Computed values

At the SevenNet-l3i5+D3(BJ) (machine-learned potential) level, AgAsH4O4 (No. 10) (remark: doubtful: it relaxed to a cell whose proportions differ from the given one's by over 8%) shows a ΔH_f of -0.7 eV per atom.
According to PBE, an atomically thin sheet of GeInSbTe4 has a ΔH_f of -0.1 eV per atom.
According to PBE, Ge3N8SiSn2 (No. 12) has a ΔH_f of 0.1 eV per atom.
According to r2SCAN+D4, 19H-silicon carbide (No. 156) (remark: doubtful: it includes the strain energy of another functional's geometry) has a ΔH_f of -0.4 eV per atom. Experiment gives SiC (phase not stated) a formation enthalpy of -65.3 kJ/mol (298 K).
According to PBEsol, Ru3NiSi4 (Pm) has a ΔH_f of -0.6 eV per atom.
At the PBE level, MgZnSe2 (P3m1) shows a ΔH_f of -1.0 eV per atom.
At the PBE+D3(BJ) level, MoS4W (No. 160) shows a ΔH_f of -1.0 eV per atom.
At the LDA level, alpha-PbO2-type tin dioxide (No. 60) shows a ΔH_f of -2.0 eV per atom. In experiments on SnO2 (rutile, P42/mnm), the formation enthalpy is -138.8 kcal/mol.
According to RPBE, Au2CaSi2 (No. 139) (remark: doubtful: it includes the strain energy of another functional's geometry) has a ΔH_f of -0.4 eV per atom.
According to PET-MAD-S 1.6 (machine-learned potential), Cl6CsPb2Rb (No. 123) has a ΔH_f of -1.8 eV per atom.
According to PET-OMat-S (machine-learned potential), TiRuNbN3 (P3m1) has a ΔH_f of -0.7 eV per atom.
At the PET-OMat-S (machine-learned potential) level, Cd4S2SeTe (No. 6) (remark: doubtful: it includes the strain energy of another functional's geometry) shows a ΔH_f of -0.4 eV per atom.
According to MACE-MPA-0 (machine-learned potential), AuInCr4Te8 (F-43m) has a ΔH_f of -0.2 eV per atom.
At the LDA level, BaO6Ru2Sr (No. 121) (remark: doubtful: it includes the strain energy of another functional's geometry) shows a ΔH_f of -2.2 eV per atom.
At the PBE+D3(BJ) level, ReS3SeTa (No. 156) shows a ΔH_f of -0.8 eV per atom.
At the PBE+D3(BJ) level, Ag6ZnSi (Pmm2) (remark: doubtful: it includes the strain energy of another functional's geometry) shows a ΔH_f of 0.1 eV per atom.